Computed values

Cs2Na2NiPdSe4 (space group Pmm2) / r²SCAN+rVV10 / heat of formation: -0.86 eV/atom
PuOs2Ge2 (space group I4/mmm) / DFT-LDA / heat of formation: -0.23 eV/atom
ZnRu4Ta3 (space group R-3m) / N12 / heat of formation: -0.40 eV/atom
Pb6V2Nb (space group C222) / DFT (PBEsol) / heat of formation: 0.42 eV/atom
Ca2K3F7 (space group I4/mmm) / TM (remark: doubtful: it includes the strain energy of another functional's geometry) / heat of formation: -3.37 eV/atom
Co4FeCr3 (space group P2_1/m) / DFT (r2SCAN) (remark: doubtful: a missing or small moment may come from starting with too little spin, or none) / heat of formation: 0.35 eV/atom
ordered TaTe0.25S1.75 (space group R3m) / r²SCAN+rVV10 / heat of formation: -1.15 eV/atom
ZnAuBa (space group Cmcm) / DFT (PBEsol) / heat of formation: -0.51 eV/atom
VMoZrN3 (space group Imm2) / hybrid DFT (HSE06) (remark: doubtful: it includes the strain energy of another functional's geometry) / heat of formation: -0.76 eV/atom
TaTl2SCl5 (space group I4mm) / LAK (remark: doubtful: it includes the strain energy of another functional's geometry) / heat of formation: -1.52 eV/atom
Mo2FeTlO8 (space group P-3m1) / PBE+U / heat of formation: -1.91 eV/atom
Zn2TlCsP2 (space group P-3m1) / hybrid DFT (HSE06) / heat of formation: -0.27 eV/atom
ZnSiO3 (space group R-3c) / MACE-MPA-0 (machine-learned potential) / heat of formation: -2.15 eV/atom [lab value: ZnSiO3 (phase not stated): formation enthalpy = -1260 kJ/mol, or -2.612 eV/atom (298 K)]
NiLa3O (space group Pm-3m) / hybrid DFT (HSE06) (remark: doubtful: it includes the strain energy of another functional's geometry) / heat of formation: -1.04 eV/atom
Ba3Bi2O7 (space group I4/mmm) / SCAN (remark: doubtful: it includes the strain energy of another functional's geometry) / heat of formation: -2.15 eV/atom
MoZr3Se2Te6 (space group P2/m) / mBEEF (remark: doubtful: it includes the strain energy of another functional's geometry) / heat of formation: -0.80 eV/atom